Simulation summary

HSE06 (relaxed in HSE06) predicts that a-In-Ga-Zn-O (In:Ga:Zn = 2:3:1) containing an H_i defect (remark: a learned potential made the glass; not checked against measurements; the RPA puts such levels lower in energy) has a standard deviation over samples of the transition level (+1/-1, between each charge's most stable site, counting only the hydride at -1) of 0.09 eV.

HSE06 gives H_i defect in amorphous In-Zn oxide, cation ratio In:Zn = 1:2 (remark: a learned potential made the glass; not checked against measurements; the RPA puts such levels lower in energy; some of its traps are shallow in r2SCAN, and may ionise in a larger cell) a standard deviation over samples of the transition level (+1/-1, between each charge's most stable site) of 0.10 eV.

HSE06 gives interstitial H in amorphous In-Ga-Zn oxide (In:Ga:Zn = 2:1:1) (remark: a learned potential made the glass; not checked against measurements; the RPA puts such levels lower in energy; some of its traps are shallow in r2SCAN, and may ionise in a larger cell) a standard deviation over samples of the transition level (+1/-1, between each charge's most stable site) of 0.18 eV.

HISS gives interstitial H in amorphous In-Ga-Zn oxide (In:Ga:Zn = 4:2:3) (remark: a learned potential made the glass; not checked against measurements; some of its traps are shallow in r2SCAN, and may ionise in a larger cell) a standard deviation over samples of the transition level (+1/-1, between each charge's most stable site) of 0.26 eV.

r²SCAN predicts that a-In-Ga-Zn-O (In:Ga:Zn = 10:1:1) containing an H_i defect (remark: a learned potential made the glass; not checked against measurements; the RPA puts such levels lower in energy) has a standard deviation over samples of the transition level (+1/-1, between each charge's most stable site, counting only the hydride at -1) of 0.09 eV.

r²SCAN predicts that interstitial H in amorphous In-Ga-Zn oxide (In:Ga:Zn = 5:1:6) (remark: a learned potential made the glass; not checked against measurements; the RPA puts such levels lower in energy; some of its traps are shallow in r2SCAN, and may ionise in a larger cell) has a standard deviation over samples of the transition level (+1/-1, between each charge's most stable site) of 0.11 eV.

r²SCAN gives low-density amorphous InGaZnO4 (mass density 5.53 g/cm³) containing an H_i defect (remark: a learned potential made the glass; not checked against measurements; the RPA puts such levels lower in energy; some of its traps are shallow in r2SCAN, and may ionise in a larger cell) a standard deviation over samples of the transition level (+1/-1, between each charge's most stable site) of 0.13 eV.